Formula; Symmetry; Case; Functional; Remark; Result
CaAg₂Se₂; P3̄m1; -; vdW-DF-C09; -; lowest zone-centre optic mode frequency (negative when imaginary) 70.93 cm^-1
CaAg₅; F4̄3m; -; GGA-PBEsol; -; mean atomic volume 19.2 A^3/atom
Mn₃Fe₅; R32; -; LAK; -; net spin moment 3.08 μB/atom
Ta₃Cu; P4/mmm; -; GGA-PBEsol; -; compression modulus 200 GPa
Ga₂AlInP₄; Cm; -; r²SCAN; -; "mean Al–neighbor distance (4 nearest neighbors) 2.449 Å; mean In–neighbor distance (4 nearest neighbors) 2.553 Å"
Sc₅C₃N; P6₃mc; +3% shear deformation between [0001] and [11̄00]; HSE06; -; calculated electronic band gap 0.66 eV
hafnium germanate; I4̄m2; -; revTPSS; -; average electron effective mass 0.49 m_e
AgCuSb; F4̄3m; -3% biaxial strain parallel to (001); HSE06; -; mean atomic volume 19.4 A^3/atom
CaSc₃N; Pm3̄m; -; LDA; -; density of states within about 0.2 eV of the Fermi energy 1.315 states/eV per atom
Rh₂Co₃Ni; C2/m; +1% uniaxial deformation along [001]; HSE12s; -; calculated electronic band gap 0.00 eV
Na₂InSbI₅Br; P1; -; GGA-PBEsol; doubtful; average electron effective mass 0.45 m_e
In₅P₄Sb; Cm; -; HSE06; -; mean atomic volume 27.3 A^3/atom
PtTe₅; Cmmm; at a pressure of 3 GPa; optPBE-vdW; without LO-TO splitting; ω_max(Γ) 155 cm^-1
Fr6H2BrCl3; Cm; -; HSE06; -; formation energy from the elements -1.34 eV/atom
CdZn₂S₂Te; Imm2; -; GGA-PBEsol; -; compression modulus 62 GPa
SrPdTe; P-6m2; -; rev-vdW-DF2; -; "elastic constant C13 22.98 GPa; elastic constant C33 76.83 GPa; elastic constant C44 20.16 GPa; Poisson's ratio (Hill) 0.328; longitudinal acoustic velocity (polycrystalline average) 3.620 km s⁻¹; transverse wave speed cT in a polycrystalline solid 1.832 km s⁻¹"